DFT results

HSE06+D3(BJ) predicts that Cd2SCl2 (space group No. 164) has a heat of formation of -1.06 eV atom⁻¹.
DFT-PBEsol gives InSbO3 (space group R3m) a heat of formation of -1.38 eV atom⁻¹.
hybrid DFT (HSE06) predicts that SrMgNH (space group R3m) has a heat of formation of -0.49 eV atom⁻¹.
DFT (LDA) predicts that Sn2Cd3SeTe4 (space group No. 166) (remark: doubtful: it includes the strain energy of another functional's geometry) has a heat of formation of -0.26 eV atom⁻¹.
PET-OMat-S (machine-learned potential) gives RbNaLi2Se2 (space group P4mm) a heat of formation of -1.16 eV atom⁻¹.
rMS-RPBEl predicts that Ti3NbMoGa3 (space group No. 99) (remark: doubtful: it includes the strain energy of another functional's geometry) has a heat of formation of -0.25 eV atom⁻¹.
revTPSS predicts that TiMoRu3Co3 (space group No. 99) has a heat of formation of -0.10 eV atom⁻¹.
MACE-MPA-0 (machine-learned potential) gives InAl4Sb5 (space group I-4m2) a heat of formation of -0.15 eV atom⁻¹.